non-crystalline In–Ga–Zn oxide with [In]:[Ga]:[Zn] = 2:1:1, O atom (bonded to 3 In; 3.85 Å from the defect) at an O vacancy (charge 0; the missing O was bonded to 2 In and 1 Ga; nearest metals In at 1.6 Å, In at 1.8 Å, In at 2.7 Å, Ga at 2.8 Å and Ga at 3.4 Å) by DFT-r2SCAN (remark: such values missed their lab check; a learned potential made the glass) → electric quadrupole coupling constant C_Q of the O-17 nucleus 3.56 MHz, quadrupole asymmetry parameter η 0.82
non-crystalline In–Ga–Zn oxide with [In]:[Ga]:[Zn] = 10:1:1, O atom (bonded to 4 In; 3.27 Å from the defect) at interstitial H (charge +1; as a hydroxyl; nearest metals Ga at 2.4 Å, In at 2.6 Å, In at 2.9 Å, In at 3.1 Å and In at 3.3 Å) by DFT-r2SCAN (remark: such values missed their lab check; a learned potential made the glass; includes a lasting rearrangement of the glass; the sign means little, as η is near 1) → electric quadrupole coupling constant C_Q of the O-17 nucleus -1.25 MHz, quadrupole asymmetry parameter η 0.91
a-InGaZnO4 obtained at a quenching rate of 3 K ps⁻¹, O atom (bonded to 2 Ga and 1 Zn; 3.87 Å from the defect) at interstitial H (charge +1; as a hydroxyl; nearest metals Zn at 2.4 Å, Zn at 2.5 Å, In at 2.7 Å, Ga at 2.7 Å and Zn at 2.8 Å) by DFT-r2SCAN (remark: such values missed their lab check; a learned potential made the glass; includes a lasting rearrangement of the glass) → electric quadrupole coupling constant C_Q of the O-17 nucleus 3.79 MHz, quadrupole asymmetry parameter η 0.75
non-crystalline In–Ga–Zn oxide with [In]:[Ga]:[Zn] = 4:2:3, O atom (bonded to 1 Ga and 2 Zn; 3.33 Å from the defect) at an O vacancy holding two H (charge 0; as two H on metals; the missing O was bonded to 3 In; nearest metals In at 1.9 Å, In at 2.2 Å, In at 2.3 Å, Zn at 2.9 Å and Zn at 3.2 Å) by HSE06 on r2SCAN geometries (remark: such values missed their lab check; a learned potential made the glass; the sign means little, as η is near 1) → electric quadrupole coupling constant C_Q of the O-17 nucleus 4.20 MHz